Calculated properties

| formula | space group | system | method | remark | result |
|---|---|---|---|---|---|
| Al3Ir | P6_3/mmc | freestanding 0.46 nm (10-10) film, 4 atomic layers, Al-terminated on both sides, T = 300 K, transport along [1-210] | RPBE on rescaled r2SCAN geometries | not checked against measurements; partly reconstructed from the ideal cut | width-normalised ballistic conductance for a chemical potential shift of -0.2 eV 3.89 G₀/nm; width-normalised ballistic conductance for a chemical potential shift of -0.1 eV 3.60 G₀/nm; width-normalised ballistic conductance for a chemical potential shift of +0.1 eV 3.46 G₀/nm; width-normalised ballistic conductance for a chemical potential shift of +0.2 eV 3.16 G₀/nm |
| gaseous TiCl3(NMe2) | - | name: trichloro(dimethylamido)titanium | CCSD(T)//ωB97X-D3(BJ) | not checked against measurements; the ion is at best metastable | first adiabatic ionization energy 8.88 eV |
| monoclinic ZrO2 | - | (Y_Zr + Y_Zr) complex, charge -1, spin 1/2, about C1 symmetry, nucleus: O with 2 Zr at 2.00 to 2.10 Å and 1 Y at 2.18 Å, 2.86 Å from the atom with the most spin | hybrid DFT (HSE06) | this charge is never the stable one | principal component of A(¹⁷O) with the smallest absolute value 0.00 MHz; principal component of A(¹⁷O) with the second-largest magnitude -0.12 MHz; oxygen-17 hyperfine interaction tensor eigenvalue farthest from zero -11.2 MHz; core correction A_1c to the ¹⁷O Fermi-contact hyperfine coupling 2.95 MHz |
| wurtzite ZnO | P63mc | Re on Zn's site, charge +3, spin 1, about C3v symmetry, nucleus: O with 1 Re at 1.86 Å and 3 Zn at 2.12 to 2.23 Å, 1.86 Å from the atom with the most spin, mean of 3 alike | r2SCAN on HSE06 geometries | - | ¹⁷O NQCC 3.97 MHz; net spin within the atom's Voronoi cell 0.093 electrons |
| aqueous cleavage of the Ge-Ge bond of GeH(OH)2-GeH3 (a cluster model of germanium) by acid hydrolysis with H3O⁺ | - | 3 extra explicit H2O, [etchant] = 1 M, direct route, no adduct | ωB97M-V/SMD//B3LYP-D4 | this method missed its lab check; probably too high, as the hydronium must stay beside the bond; ωB97M-V's barriers for Ge and SiGe are far above those from measured etch rates | gas-phase electronic energy term in the Gibbs free energy barrier ΔG‡ at 25 °C 227.4 kJ/mol; continuum solvation correction ΔΔG_solv to the free-energy barrier at 25 °C -102.2 kJ/mol; zero-point vibrational energy (ZPVE) contribution to the Gibbs energy of activation at 25 °C 7.4 kJ/mol; thermal contribution to the activation enthalpy (excluding zero-point energy) at 25 °C -7.9 kJ/mol; −TΔS‡ at 25 °C 68.7 kJ/mol |
| Ga2O3 model cluster GaCl2(H2O)-OGa(OH)2(H2O) at the first transition state of its gallium–oxygen bond cleavage by HCl in aqueous medium | - | 3 further explicit waters, etchant at 1 mol/L, its parts already together, a path on which the metal first binds the new group; at this point: Ga-Cl forms | ωB97M-V/SMD//B3LYP-D4 | - | Ga(central)–O(leaving) Wiberg index 0.47; net atomic charge of the gallium centre from intrinsic atomic orbitals 0.97 e; charge of the departing O atom in the intrinsic atomic orbital basis -0.81 e; Wiberg bond index of the forming Ga–Cl bond 0.32 |
| polar Pca2₁ Hf0.5Zr0.5O2 with cation-site fractions of 12.5% Sc and 6.25% W | - | zero stress, single Hf13Zr13Sc4W2O64 SQS cell, homogeneous polarization switching with polar and spacer layers interchanged | DFT (r2SCAN) | not checked against measurements | ΔE(reversed − initial), same dopant site occupancy -4.4 meV per formula unit; half of the polarisation reversal 2P_s along the c-axis 46.1 μC/cm2 |
| clean (0001) surface of hexagonal La2O3 | - | C atom (bonded to H and 2 C, and to La of the surface) of intact adsorbed hexafluoroacetylacetone (enol), adsorbed at an areal density of 0.83/nm² | r2SCAN ΔSCF on r2SCAN+rVV10 geometries | not checked against measurements; a little less sure, as it converged slowly | shift in carbon 1s binding energy from that of carbon bonded to hydrogen and 2 carbon atoms in hexafluoroacetylacetone vapour -2.86 eV; final-state (screening) part of the C 1s shift (relative to C bonded to H and 2 C in gaseous Hhfac) -1.44 eV |
| uncoated rutile-phase TiO2(110) | - | ordered monolayer of the alcohol C10H5F17O (R-OH → RO* + H*, R = 1H,1H,2H,2H-perfluorodecyl, H* on a surface anion), 2.61 × 10¹⁴ molecules/cm², 1 per cell | r2SCAN+rVV10 on rev-vdW-DF2 geometries | this kind of calculation missed its lab check; sensitive to the slab's thickness; such changes were mostly too negative | ΔWF upon coating (vacuum-level offset, band bending not included) -0.47 eV |
| Ir(Me-amd)(CO)2 adsorbed on Ir(111) precovered with 23.0 B per nm² | - | 1.61 nm² cell, Me-amd: N,N'-dimethylacetamidinate | rev-vdW-DF2 | the layer has a lower arrangement that the search missed; the search may have missed a lower arrangement of the layer | max. C-O bond length (adsorbate) 1.16 Å |
| alpha-Al2O3 | - | (Y_Al + C_Al) complex, charge +2, spin 1/2, about C1 symmetry, nucleus: Al with 6 O at 1.82 to 2.00 Å, 1.82 Å from the atom with the most spin | PBEsol on HSE06 geometries | the isotropic part lacks core polarization | ²⁷Al isotropic hyperfine coupling constant -19.8 MHz; b(²⁷Al) = (A_∥ − A_iso)/2 1.37 MHz |
| the aqueous cleavage of the Sc-O bond of ScF2(H2O)-OSc(OH)2(H2O) (a cluster model of Sc2O3) by HF2⁻ | - | 3 further explicit waters, etchant at 1 mol/L, a path on which the metal first binds the new group | PBE0-D3(BJ)/SMD//B3LYP-D4 | this method missed its lab check; the metal has fewer neighbors than in many solids, so may react far more easily than its film; the metal may hold too few waters; ωB97M-V's barriers on metals are below measured ones; forms with a further bridge, which can be much lower, were left out | Gibbs energy of activation at 25 °C taken as the largest increase from the reactants or any preceding minimum 34.9 kJ/mol; log10 of the pseudo-first-order Eyring rate constant per bond in s⁻¹ at 25 °C and 1 mol/L etchant 6.7 |